Computed values

Within hybrid DFT (HSE06), Au substituting for Pd in Zr2PdAl3 (space group P63/mmc) (1 in 6) is found to have a substitution energy of 0.55 eV.

Zn_Au in Ni2AuSn4 (space group R-3m) (1 out of 4) was studied in PET-OMat-S (machine-learned potential), where its substitution energy equals 0.37 eV.

Within DFT-PBEsol, Hf_Zr in Zr2RhPt3Si4 (space group P-4m2) (1 out of 8) is found to have a substitution energy of 0.37 eV.

Si_Ge in double perovskite MgLa2GeO6 (1 out of 4) was studied in DFT-PBEsol, where its substitution energy equals -3.14 eV.

Cr_Mo (next to 6 S) in NbMo3S7Se (space group Pm) (1 out of 6) was studied in PET-OMat-S (machine-learned potential) (remark: doubtful: it includes the strain energy of another functional's geometry), where its substitution energy equals 0.76 eV.

Within SevenNet-l3i5 (machine-learned potential), Ga_Sn in TlSnCl3 (space group R-3) (1 out of 6) (remark: doubtful: it includes the strain energy of another functional's geometry) is found to have a substitution energy of 0.33 eV.

Within optPBE-vdW, In_Al in Fe2CoAl4 (space group I4/mmm) (1 out of 16) (remark: doubtful: it includes the strain energy of another functional's geometry) is found to have a substitution energy of 1.63 eV.

Within DFT (r2SCAN), Fe_Ir (next to 8 Ir and 4 Rh) in VIr6Rh (space group P4/mmm) (1 out of 24) is found to have a substitution energy of -0.09 eV.

Ga_Al in Nb6PtAl (space group Pm-3) (1 out of 4) was studied in GAM, where its substitution energy equals -0.25 eV.

Ni_Rh in NbRhAs2 (space group Pnma) (1 out of 8) was studied in r²SCAN+rVV10, where its substitution energy equals 0.36 eV.

Within PET-OMAD-S+D3(BJ) (machine-learned potential), Al_Ge in Sn4GeSi3 (space group Amm2) (1 out of 4) is found to have a substitution energy of 0.57 eV.

Within PET-OMat-S (machine-learned potential), W_Mg (3-fold site) in low-pressure Mg3BN3 (1 out of 24) is found to have a substitution energy of 3.56 eV.

Sn_Sc in ScAlO3 perovskite (space group Pnma) (1 out of 8) was studied in hybrid DFT (HSE06) (remark: doubtful: it includes the strain energy of another functional's geometry), where its substitution energy equals 7.60 eV.

Within DFT-PBEsol, C_N in hexagonal Co3N (1 out of 6) is found to have a substitution energy of 0.39 eV.

Ga_Al in cubic AlF3 (1 out of 16) was studied in hybrid DFT (HSE06), where its substitution energy equals 3.96 eV.

Within hybrid DFT (HSE06), Co_Ir (9-fold site) in Ir5Sn7 (space group I4mm) (1 out of 15) is found to have a substitution energy of 1.44 eV.